Simulation summary

[PBEsol+DMFT] Fe3Sn in Fm-3m, Zn substituting for Fe (next to 4 Fe and 4 Sn), 8.33% Zn: largest lasting moment of a d shell in the paramagnet = 2.397 μB, largest instantaneous moment of a d shell = 2.631 μB
[PBEsol+DMFT] CoCu4Al2 in R-3m, Fe_Cu defect (next to 12 Cu), 25% Fe doping: largest lasting moment of a d shell in the paramagnet = 2.318 μB, largest instantaneous moment of a d shell = 2.621 μB
[PBEsol+DMFT] CrAlF6 in R-3, Hg substituting for Al, 1 in 4: largest lasting moment of a d shell in the paramagnet = 2.942 μB, largest instantaneous moment of a d shell = 3.027 μB
[PBEsol+DMFT] CuMnBiSe3 in P21/m (remark: not the ground state): largest lasting moment of a d shell in the paramagnet = 4.758 μB, largest instantaneous moment of a d shell = 4.785 μB
[PBEsol+DMFT] FeF2 (iron(II) fluoride) in Pbcn (remark: not the ground state): largest lasting moment of a d shell in the paramagnet = 3.908 μB, largest instantaneous moment of a d shell = 3.920 μB
[PBEsol+DMFT] Zr4Co7Ge6 in Im-3m, Mn_Zr defect, 25% Mn doping: largest lasting moment of a d shell in the paramagnet = 3.509 μB, largest instantaneous moment of a d shell = 3.670 μB
[PBEsol+DMFT] SrB2NbO6 in R-3, V_B⁰ defect, 30-site supercell: largest lasting moment of a d shell in the paramagnet = 0.022 μB, largest instantaneous moment of a d shell = 1.380 μB
[PBEsol+DMFT] B20 manganese monosilicide: largest lasting moment of a d shell in the paramagnet = 0.634 μB, largest instantaneous moment of a d shell = 1.946 μB, mass enhancement of the quasiparticles = 1.783
[PBEsol+DMFT] VNbO4 in Pbcn: largest lasting moment of a d shell in the paramagnet = 1.851 μB, largest instantaneous moment of a d shell = 2.129 μB
[PBEsol+DMFT] Ti2VO4 in Fdd2, (100) face, d_slab = 4.7 Å: largest lasting moment of a d shell in the paramagnet = 0.595 μB, largest instantaneous moment of a d shell = 1.678 μB, mass enhancement of the quasiparticles = 1.867
[PBEsol+DMFT] NbO in Pm-3m, W substituting for Nb, 8.33% W: largest lasting moment of a d shell in the paramagnet = 0.119 μB, largest instantaneous moment of a d shell = 1.594 μB
[PBEsol+DMFT] Sr2Rh4ZnSn3 in P-4m2, Al substituting for Sn (5-fold site), 16.7% Al: largest lasting moment of a d shell in the paramagnet = 0.042 μB, largest instantaneous moment of a d shell = 1.115 μB
[PBEsol+DMFT] Ta3V3Si2Ge in P-6: largest lasting moment of a d shell in the paramagnet = 0.547 μB, largest instantaneous moment of a d shell = 1.917 μB, mass enhancement of the quasiparticles = 1.398
[PBEsol+DMFT] Nb2MoVS8 in Pmm2, Mo_Nb⁰ defect (site 1 of 2), 24-site supercell: largest lasting moment of a d shell in the paramagnet = 0.738 μB, largest instantaneous moment of a d shell = 1.891 μB
[PBEsol+DMFT] RuAsSe in P21/c, Cl_Se defect, 1/12 substitution: largest lasting moment of a d shell in the paramagnet = 0.239 μB, largest instantaneous moment of a d shell = 1.422 μB
[PBEsol+DMFT] PdTl2Br6 in Fm-3m: largest lasting moment of a d shell in the paramagnet = 0.004 μB, largest instantaneous moment of a d shell = 1.004 μB